Calculated properties

AgRhTe₄ (silver rhodium telluride) [P2/m] by r²SCAN+rVV10 => calculated energy band gap 0.00 eV
C₁₆H₈Cl₃Cu₂N₄S₄Se₄ [P-1] by r²SCAN+rVV10 => reflectance dip wavelength 450 nm, dip reflectance 13 %
La₄ZrAs₅ (lanthanum zirconium arsenide) [I4] by r²SCAN+rVV10 => number of electrons in occupied 5d states per La atom 2.0, number of electrons in occupied 4f states per La atom 0.2, La 4f-band center vs. E_F (occupied states) -1.94 eV, number of electrons in occupied 4d states per Zr atom 2.7, Zr 4d-band center vs. E_F (occupied states) -2.68 eV, number of electrons in occupied 4s states per As atom 1.5
Sr₂Ni₄InSb₃ (strontium nickel indium antimonide) [P-4m2] by DFT-r2SCAN => (ρλ)_max (worst transport axis) 20.4 ×10⁻¹⁶ Ω m²